| Compound | Symmetry | System | measured | Method | Remark | Result |
|---|---|---|---|---|---|---|
| Rh3Hg2Sb | P-3m1 | - | - | PBEsol | - | volume 16.5 Å^3/atom |
| orthorhombic YCuSnS3 | Ama2 | - | - | PBEsol | - | a-axis length 10.09 Å; unit cell dimension b 12.68 Å; unit-cell parameter c 3.880 Å; D<sub>calc</sub> 4.914 g/cm^3; average nearest-neighbour interatomic distance 2.447 Å; average S nearest-neighbor distance 2.312 Å |
| In<sub>4</sub>Sb<sub>3</sub>P | P-43m | - | - | r2SCAN | doubtful: the gap is so narrow that the bands may be crossed or inverted | theoretical bandgap 0.05 eV |
| PbSnSe<sub>2</sub> | P4/mmm | (001) in-plane biaxial strain of -1.6% | - | r2SCAN | without LO-TO splitting | maximum zone-center phonon frequency (no LO-TO splitting) 90 1/cm |
| MoSi2-type Au2Al | I4/mmm | +0.8% uniaxial strain along [110] | unstrained Au2Al (phase not stated): band gap 0 eV (metallic, no gap) | HSE06 | - | theoretical bandgap 0.00 eV |
| SiGe | R-3m | (11-20) in-plane biaxial strain of +2% | - | WC | - | E(ε) − E(0) 9.427 meV per atom; average in-plane stress (σ<sub>xx</sub> + σ<sub>yy</sub>)/2 (tensile > 0) 3.371 GPa |
| YMn2Ga2C | P4/mmm | -2% uniaxial strain along [100] | - | r2SCAN | - | theoretical bandgap 0.00 eV |
| MgZn<sub>2</sub>SSe<sub>2</sub> | I-4m2 | - | - | DD-r²SCANH | - | theoretical bandgap 3.47 eV |